Calculations on a P-for-O substitution (P_O) in rutile SnO2 (space group No. 136) (charge state +5, off-site P (interstitial–vacancy-like), free-carrier scattering neglected, defect concentration 1×10²⁰ cm⁻³, directionally averaged) with r2SCAN + T-matrix and Boltzmann transport (remark: this method missed its lab check on dopants that give free carriers; its structure depends on the supercell's size) yield a κ_L (300 K, defect mass perturbation only) of 46.1 W/(m·K). With r2SCAN meta-GGA, we obtain for an O atom (bonded to 1 In and 2 Ga at 1.85 to 2.12 Å) in amorphous In-Ga-Zn-O (In:Ga:Zn = 2:2:1) (defect-free, melt-quenched sample 8) (remark: such values missed their lab check; a learned potential made the glass) a ¹⁷O C_Q of 6.32 MHz and a quadrupole asymmetry parameter η of 0.17. Calculations on one CO molecule in methylated silica glass (SiCOH) with equal numbers of methyl groups and Si atoms (simulation cell Si22C22O33H66) (transition-state structure in one cell's limiting constriction, whose centre lies 1.75 Å from the nearest atom of the undistorted network, shortest contact 2.43 Å from guest C to host H) with r2SCAN+rVV10 (remark: the glass is a bond-switching model; what the saddle joins is unconfirmed; the top is approximate, as no saddle converged) yield an overall charge on the molecule by Bader partitioning of -0.02 e, an intramolecular bond length of 1.136 Å, a maximum atomic displacement of the glass of 1.00 Å and a strain energy E_strain of the host glass of 0.11 eV. Calculations on randomly placed interstitial H atoms in MoSi2 (space group No. 139) (mean over directions with stationary atoms, 12.2 defects for every 100 sites of the host lattice) with PBEsol + Kubo-Greenwood (remark: not checked against measurements; may be somewhat high, as the method gives the perfect crystal a resistivity too; the host has few or slow carriers, so it may be off severalfold) yield a residual resistivity ρ_0 of 13.5 uOhm cm and a concentration-normalised residual resistivity of the defects of 1.1 μΩ cm per % of sites.